{"formula": "LiSr2ReO6", "sg": "I4/m", "case": "gap: own, wavelength: 2000, pitch: 900, height: 1000", "xc": "Meep, on r2SCAN+rVV10", "efficiency of one zone of a flat lens at a wavelength of 2000 nm [%]": 50.8}